First-principles data

Formula, Space group, Case, Functional, Result
CaPd4Al6, P-6m2, "V_{Al}[0] center (12-fold site), 33-atom cell, μi = μi(pure element)", PET-OMAD-S (machine-learned potential), defect formation energy 1.9 eV
Cs2Pt3Te4, Fmmm, "(1 1 0) slab, 6.0 Å thick", PBEsol, work function 3.2 eV
Ti8Co2PdSb4, C2, "Hf_{Ti} center, site fraction 1/16", r²SCAN, lattice constant a 11.51 Å; lattice constant b 10.35 Å; lattice constant c 4.947 Å; mean distance from the doped site to its 2 nearest neighbours 2.620 Å; change in volume per atom 1.049 %
K4H3F, Pm-3m, -, HSE06, computed widest gap near the Fermi level 4.571 eV; computed gap between filled and empty levels 4.571 eV